DFT results

Mg3ZnO4(010) slab [C2/m], film thickness 4.5 Å; DFT (PBEsol); mean distance to the nearest neighbour 2.027 Å; distance between the film's outermost nuclei 2.938 Å; shortest distance between two atoms 1.980 Å
β-Sn3N4 [P63/m], (0001) surface, 5.2 Å film; DFT (PBEsol); mean distance to the nearest neighbour 2.011 Å; distance between the film's outermost nuclei 4.799 Å; shortest distance between two atoms 1.939 Å
Cu3Zn(11-20) slab [R-3m], film thickness 3.8 Å; DFT (LDA); mean distance to the nearest neighbour 2.413 Å; distance between the film's outermost nuclei 2.601 Å; shortest distance between two atoms 2.328 Å
antifluorite potassium telluride(111) slab, film thickness 14.3 Å; DFT (r2SCAN); mean distance to the nearest neighbour 3.529 Å; distance between the film's outermost nuclei 11.70 Å; shortest distance between two atoms 3.516 Å
alpha-quartz GeO2 [P3121], (0001) surface, 7.7 Å film; DFT (PBE); mean distance to the nearest neighbour 1.784 Å; distance between the film's outermost nuclei 5.627 Å; shortest distance between two atoms 1.757 Å
Ni3Sn [Pmmn], (100) surface, 8.6 Å film; DFT (PBE); mean distance to the nearest neighbour 2.557 Å; distance between the film's outermost nuclei 6.748 Å; shortest distance between two atoms 2.524 Å
ZrTe2 [P-3m1], sheet, 2 layers; PBE+D3(BJ); mean distance to the nearest neighbour 2.891 Å; height between the outermost atoms 10.27 Å; mean spacing of the layers 6.603 Å
CoNiAs2(11-20) slab [P-3m1], film thickness 3.6 Å; DFT (PBE); mean distance to the nearest neighbour 2.324 Å; distance between the film's outermost nuclei 2.390 Å; shortest distance between two atoms 2.312 Å
TiVS2(010) slab [Pmc21], film thickness 11.6 Å; DFT (PBEsol); mean distance to the nearest neighbour 2.320 Å; distance between the film's outermost nuclei 10.48 Å; shortest distance between two atoms 2.262 Å
W2GeSi3(010) slab [Amm2], film thickness 6.9 Å; DFT (PBEsol); mean distance to the nearest neighbour 2.535 Å; distance between the film's outermost nuclei 5.077 Å; shortest distance between two atoms 2.466 Å
cubic aluminum nitride(110) slab [F-43m], film thickness 4.6 Å; DFT (PBEsol); mean distance to the nearest neighbour 1.829 Å; distance between the film's outermost nuclei 3.114 Å; shortest distance between two atoms 1.797 Å
HfZrC2(11-20) slab [R-3m], film thickness 5.0 Å; DFT (PBE); mean distance to the nearest neighbour 2.275 Å; distance between the film's outermost nuclei 3.198 Å; shortest distance between two atoms 2.245 Å
Ba3Sr [Fm-3m], (110) surface, 3.4 Å film; DFT (PBEsol); mean distance to the nearest neighbour 4.173 Å; distance between the film's outermost nuclei 0.000 Å; shortest distance between two atoms 4.165 Å
TaNbCN(11-20) slab [R3m], film thickness 6.3 Å; DFT (PBE); mean distance to the nearest neighbour 2.093 Å; distance between the film's outermost nuclei 4.783 Å; shortest distance between two atoms 2.030 Å
Sb2S3 [Pnma], sheet, 1 layer; PBE+D3(BJ); mean distance to the nearest neighbour 2.527 Å; height between the outermost atoms 5.141 Å; lattice constant a 3.824 Å; lattice constant b 10.59 Å
Pt2CuAl6(10-10) slab [P-3m1], film thickness 3.6 Å; DFT (PBE); mean distance to the nearest neighbour 2.448 Å; distance between the film's outermost nuclei 2.332 Å; shortest distance between two atoms 2.428 Å
WTiN2(10-10) slab [P-3m1], film thickness 9.9 Å; DFT (PBE); mean distance to the nearest neighbour 2.056 Å; distance between the film's outermost nuclei 8.413 Å; shortest distance between two atoms 1.961 Å
NbPS [Immm], (001) surface, 12.0 Å film; DFT (PBE); mean distance to the nearest neighbour 2.464 Å; distance between the film's outermost nuclei 10.77 Å; shortest distance between two atoms 2.270 Å
α-MoSi2 [I4/mmm], (001) surface, 11.7 Å film; DFT (PBEsol); mean distance to the nearest neighbour 2.543 Å; distance between the film's outermost nuclei 10.20 Å; shortest distance between two atoms 2.496 Å
AuCuIn(001) slab [Cmcm], film thickness 9.1 Å; DFT (PBE); mean distance to the nearest neighbour 2.752 Å; distance between the film's outermost nuclei 7.251 Å; shortest distance between two atoms 2.701 Å
CsAg3S2(100) slab [C2/m], film thickness 7.3 Å; DFT (r2SCAN); mean distance to the nearest neighbour 2.616 Å; distance between the film's outermost nuclei 7.184 Å; shortest distance between two atoms 2.360 Å
K3GaP2(110) slab [C2/c], film thickness 21.8 Å; DFT (PBE); mean distance to the nearest neighbour 2.725 Å; distance between the film's outermost nuclei 19.05 Å; shortest distance between two atoms 2.163 Å
Cs3BrI2(110) slab [P4/mmm], film thickness 6.3 Å; DFT (PBEsol); mean distance to the nearest neighbour 3.693 Å; distance between the film's outermost nuclei 3.231 Å; shortest distance between two atoms 3.549 Å
VSb2 [I4/mcm], (101) surface, 8.4 Å film; DFT (PBEsol); mean distance to the nearest neighbour 2.610 Å; distance between the film's outermost nuclei 7.101 Å; shortest distance between two atoms 2.438 Å
zinc-blende ZnTe(110) slab, film thickness 10.7 Å; DFT (PBEsol); mean distance to the nearest neighbour 2.591 Å; distance between the film's outermost nuclei 8.952 Å; shortest distance between two atoms 2.569 Å
Bi4AsTe4Cl [C2/m], sheet, 2 layers; PBE+D3(BJ); mean distance to the nearest neighbour 3.022 Å; height between the outermost atoms 17.14 Å; mean spacing of the layers 9.863 Å
C54 titanium disilicide(001) slab [Fddd], film thickness 17.0 Å; DFT (PBEsol); mean distance to the nearest neighbour 2.508 Å; distance between the film's outermost nuclei 14.89 Å; shortest distance between two atoms 2.482 Å
Ga2GeSiO7(010) slab [Cm], film thickness 4.1 Å; DFT (PBEsol); mean distance to the nearest neighbour 1.756 Å; distance between the film's outermost nuclei 3.106 Å; shortest distance between two atoms 1.634 Å
Ru2RhCo2 [R3m], (11-20) surface, 5.2 Å film; DFT (PBEsol); mean distance to the nearest neighbour 2.433 Å; distance between the film's outermost nuclei 3.869 Å; shortest distance between two atoms 2.409 Å
In2GaP2As [Imm2], (010) surface, 18.4 Å film; DFT (r2SCAN); mean distance to the nearest neighbour 2.443 Å; distance between the film's outermost nuclei 16.67 Å; shortest distance between two atoms 2.362 Å
1T-HfS2 [P-3m1], sheet, 2 layers; PBE+D3(BJ); mean distance to the nearest neighbour 2.539 Å; height between the outermost atoms 8.698 Å; mean spacing of the layers 5.789 Å
In2GaSeS3 [P3m1], sheet, 1 layer; r2SCAN+D3(BJ); mean distance to the nearest neighbour 2.452 Å; height between the outermost atoms 9.724 Å; lattice constant a 3.940 Å